DFT results

Q: What does a collision-limit estimate on ωB97M(2)//PBE0-D3(BJ) give for the gas-phase reaction [AlH2Br]2 → 2 AlH2Br (remark: not checked against measurements)?
A: The common logarithm of an upper bound on the high-pressure-limit rate constant in s⁻¹ at 200 °C is 4.2, the common logarithm of an upper bound on the high-pressure-limit rate constant in s⁻¹ at 300 °C is 6.5 and the common logarithm of an upper bound on the high-pressure-limit rate constant in s⁻¹ at 400 °C is 8.1.

Task: estimate the a collision-limit estimate on r2SCAN-D4//PBE0-D3(BJ) result for the gas-phase reaction TeClI → TeCl + I (remark: not checked against measurements; spin-orbit coupling is treated only roughly).
Answer: common logarithm of an upper bound on the high-pressure-limit rate constant in s⁻¹ at 200 °C -2.1, common logarithm of an upper bound on the high-pressure-limit rate constant in s⁻¹ at 300 °C 0.9 and common logarithm of an upper bound on the high-pressure-limit rate constant in s⁻¹ at 400 °C 3.0

Task: estimate the a collision-limit estimate on r2SCAN-D4//PBE0-D3(BJ) result for the gas-phase reaction TeH(OtBu) → TeH + OtBu (remark: not checked against measurements; spin-orbit coupling is treated only roughly).
Answer: common logarithm of an upper bound on the high-pressure-limit rate constant in s⁻¹ at 200 °C -3.3, common logarithm of an upper bound on the high-pressure-limit rate constant in s⁻¹ at 300 °C 0.3 and common logarithm of an upper bound on the high-pressure-limit rate constant in s⁻¹ at 400 °C 2.9

Q: What does a collision-limit estimate on ωB97M(2)//PBE0-D3(BJ) give for the gas-phase reaction TiCp2(OtBu)2 → TiCp2(OtBu) + OtBu (remark: not checked against measurements)?
A: The common logarithm of an upper bound on the high-pressure-limit rate constant in s⁻¹ at 200 °C is -10.6, the common logarithm of an upper bound on the high-pressure-limit rate constant in s⁻¹ at 300 °C is -5.2 and the common logarithm of an upper bound on the high-pressure-limit rate constant in s⁻¹ at 400 °C is -1.3.

Task: estimate the a collision-limit estimate on ωB97M(2)//PBE0-D3(BJ) result for the gas-phase reaction Pd(allyl)2 → Pd(allyl) + allyl (remark: not checked against measurements).
Answer: common logarithm of an upper bound on the high-pressure-limit rate constant in s⁻¹ at 200 °C -14.8, common logarithm of an upper bound on the high-pressure-limit rate constant in s⁻¹ at 300 °C -8.6 and common logarithm of an upper bound on the high-pressure-limit rate constant in s⁻¹ at 400 °C -4.3

Q: What does a collision-limit estimate on PBE0-D3(BJ) give for the gas-phase reaction WF5(NCO) → WF5 + NCO (remark: not checked against measurements)?
A: The common logarithm of an upper bound on the high-pressure-limit rate constant in s⁻¹ at 200 °C is -20.1, the common logarithm of an upper bound on the high-pressure-limit rate constant in s⁻¹ at 300 °C is -13.1 and the common logarithm of an upper bound on the high-pressure-limit rate constant in s⁻¹ at 400 °C is -8.2.

Task: estimate the a collision-limit estimate on ωB97M(2)//PBE0-D3(BJ) result for the gas-phase reaction [SnMe2]2 → 2 SnMe2 (remark: not checked against measurements).
Answer: common logarithm of an upper bound on the high-pressure-limit rate constant in s⁻¹ at 200 °C 4.2, common logarithm of an upper bound on the high-pressure-limit rate constant in s⁻¹ at 300 °C 6.6 and common logarithm of an upper bound on the high-pressure-limit rate constant in s⁻¹ at 400 °C 8.3

Task: estimate the a collision-limit estimate on r2SCAN-D4//PBE0-D3(BJ) result for the gas-phase reaction Ge(vinyl)4 → Ge(vinyl)3 + vinyl (remark: not checked against measurements).
Answer: common logarithm of an upper bound on the high-pressure-limit rate constant in s⁻¹ at 200 °C -15.5, common logarithm of an upper bound on the high-pressure-limit rate constant in s⁻¹ at 300 °C -9.4 and common logarithm of an upper bound on the high-pressure-limit rate constant in s⁻¹ at 400 °C -5.1

Q: What does a collision-limit estimate on PBE0-D3(BJ) give for the gas-phase reaction AsMe2(CF3) → AsMe2 + CF3 (remark: not checked against measurements)?
A: The common logarithm of an upper bound on the high-pressure-limit rate constant in s⁻¹ at 200 °C is -10.2, the common logarithm of an upper bound on the high-pressure-limit rate constant in s⁻¹ at 300 °C is -5.1 and the common logarithm of an upper bound on the high-pressure-limit rate constant in s⁻¹ at 400 °C is -1.6.

Task: estimate the a collision-limit estimate on ωB97M(2)//PBE0-D3(BJ) result for the gas-phase reaction [In(vinyl)Cl2]2 → 2 In(vinyl)Cl2 (remark: not checked against measurements).
Answer: common logarithm of an upper bound on the high-pressure-limit rate constant in s⁻¹ at 200 °C 4.8, common logarithm of an upper bound on the high-pressure-limit rate constant in s⁻¹ at 300 °C 7.3 and common logarithm of an upper bound on the high-pressure-limit rate constant in s⁻¹ at 400 °C 9.0

Task: estimate the a collision-limit estimate on CCSD(T)//PBE0-D3(BJ) result for the gas-phase reaction BH3(thf) → BH3 + THF (thf: tetrahydrofuran) (remark: not checked against measurements).
Answer: common logarithm of an upper bound on the high-pressure-limit rate constant in s⁻¹ at 200 °C 8.3, common logarithm of an upper bound on the high-pressure-limit rate constant in s⁻¹ at 300 °C 9.9 and common logarithm of an upper bound on the high-pressure-limit rate constant in s⁻¹ at 400 °C 11.0

Q: What does a collision-limit estimate on ωB97M-V//PBE0-D3(BJ) give for the gas-phase reaction TiCl3(OEt) → TiCl2(OEt) + Cl (remark: not checked against measurements)?
A: The common logarithm of an upper bound on the high-pressure-limit rate constant in s⁻¹ at 200 °C is -23.5, the common logarithm of an upper bound on the high-pressure-limit rate constant in s⁻¹ at 300 °C is -16.4 and the common logarithm of an upper bound on the high-pressure-limit rate constant in s⁻¹ at 400 °C is -11.4.

Task: estimate the a collision-limit estimate on r2SCAN-D4//PBE0-D3(BJ) result for the gas-phase reaction [Ti(OH)4]2 → 2 Ti(OH)4 (remark: not checked against measurements).
Answer: common logarithm of an upper bound on the high-pressure-limit rate constant in s⁻¹ at 200 °C 10.2, common logarithm of an upper bound on the high-pressure-limit rate constant in s⁻¹ at 300 °C 11.9 and common logarithm of an upper bound on the high-pressure-limit rate constant in s⁻¹ at 400 °C 13.0

Task: estimate the a collision-limit estimate on CCSD(T)//PBE0-D3(BJ) result for the gas-phase reaction BHI2 → BI2 + H (remark: not checked against measurements).
Answer: common logarithm of an upper bound on the high-pressure-limit rate constant in s⁻¹ at 200 °C -29.8, common logarithm of an upper bound on the high-pressure-limit rate constant in s⁻¹ at 300 °C -21.7 and common logarithm of an upper bound on the high-pressure-limit rate constant in s⁻¹ at 400 °C -15.9

Q: What does a collision-limit estimate on PBE0-D3(BJ) give for the gas-phase reaction RuCpEt(CO)2 → RuCp(CO)2 + Et (remark: not checked against measurements)?
A: The common logarithm of an upper bound on the high-pressure-limit rate constant in s⁻¹ at 200 °C is -3.1, the common logarithm of an upper bound on the high-pressure-limit rate constant in s⁻¹ at 300 °C is 1.0 and the common logarithm of an upper bound on the high-pressure-limit rate constant in s⁻¹ at 400 °C is 3.8.

Q: What does a collision-limit estimate on r2SCAN-D4//PBE0-D3(BJ) give for the gas-phase reaction Hf(CF3)Cl3 → HfCl3 + CF3 (remark: not checked against measurements)?
A: The common logarithm of an upper bound on the high-pressure-limit rate constant in s⁻¹ at 200 °C is -12.1, the common logarithm of an upper bound on the high-pressure-limit rate constant in s⁻¹ at 300 °C is -6.7 and the common logarithm of an upper bound on the high-pressure-limit rate constant in s⁻¹ at 400 °C is -2.9.